First-principles data

| Crystal | Space group | Theory | Result |
|---|---|---|---|
| LiNaS | P4/nmm | DFT (r2SCAN) | heat of formation -1.40 eV atom⁻¹ |
| BaLa$_2$N$_6$Ta$_2$(105) | I4/mmm | DFT (r2SCAN) | surface energy 0.95 J m-2 |
| Al2CS | R-3m | derived from G0W0 from HSE06 | one-shot GW bandgap correction ΔE$_g$ on top of HSE06 0.75 eV |
| B$_2$CoNb | Pnma | DFT (r2SCAN) | heat of formation -0.60 eV atom⁻¹ |
| La3Mn2S6Cl | P21 | hybrid DFT (HSE06) | calculated band gap 2.89 eV |
| LuMo$_6$S$_8$ | R$\bar{3}$ | DFT (r2SCAN) | magnetic moment per atom 0.00 μ_B/atom |
| RhScSe | F$\bar{4}$3m | DFT (r2SCAN) | G-modulus 39 GPa; modulus of elasticity in tension 107 GPa |
| Li4SeO5 | C2/c | hybrid DFT (HSE06) | magnetic moment per atom 0.00 μ_B/atom |
| PdTe$_2$Th | P3m1 | hybrid DFT (HSE06) | calculated band gap 1.24 eV |
| Ba$_2$CuFeO$_6$Pb$_2$ | Pnc2 | r2SCAN+U | density 7.39 g cm⁻³; formation energy with respect to competing phases 8 meV/atom |
| Cd$_2$MgS$_3$(010) | Cmc2$_1$ | DFT (r2SCAN) | surface energy 0.49 J m-2 |
| Cr$_2$LiMo$_3$O$_{12}$ | P2$_1$/c | r2SCAN+U | mean atomic volume 14.5 A^3/atom |